[r2SCAN+rVV10] dried amorphous SiO2, with strained, exposed Si and 1.4 free OH per nm², N atom (in C6H16NSi; bonded to 2 C and Si) of reacted SiH3(NiPr2) (split into C6H16NSi (on O) and H (on Si)), coverage 0.69 per nm² (remark: one small patch, and a learned potential made the glass; the surface is metastable, as it has a lower form; other products may be lower): bond length N-C = 1.47 Å, bond length N-Si = 1.69 Å, height above the adsorbate-free surface's top heavy atom = 1.4 Å
[r2SCAN+rVV10] bare C54-phase TiSi2(001), N atom (bonded to 2 C and Si, and to Ti of the surface) of intact adsorbed SiMe3(NMe2), surface coverage 0.64 nm⁻² (remark: the thin slab distorts; the surface is metastable, as it has a lower form; a bond of the surface opens): bond length N-C = 1.49 Å, bond length N-Si = 1.83 Å, bond length N-Ti (to the surface) = 2.40 Å, height above the adsorbate-free surface's top heavy atom = 2.6 Å
[r2SCAN+rVV10] a-Al2O3 with OH coverage of 7.2 nm⁻², N atom (bonded to 2 C and Si, and to Al of the surface) of intact adsorbed SiH2(NMe2)2, surface coverage 0.90 nm⁻² (remark: one small patch, and a learned potential made the glass; the surface is metastable, as it has a lower form): bond length N-C = 1.49 Å, bond length N-Si = 1.81 Å, bond length N-Al (to the surface) = 2.08 Å, height above the adsorbate-free surface's top heavy atom = 0.1 Å
[r2SCAN+rVV10] hydroxylated (-111) face of monoclinic-phase HfO2 bearing 2.3 terminal and 2.3 bridging OH groups per square nanometer, N atom (in C6H18HfN3; bonded to 2 C and Hf) of the adsorbed product of the step O-H* + HfCp(NMe2)3 → O-Hf(NMe2)3* + CpH, surface coverage 0.76 nm⁻² (remark: the product may have lower forms): bond length N-C = 1.45 Å, bond length N-Hf = 2.06 Å, height above the adsorbate-free surface's top heavy atom = 2.9 Å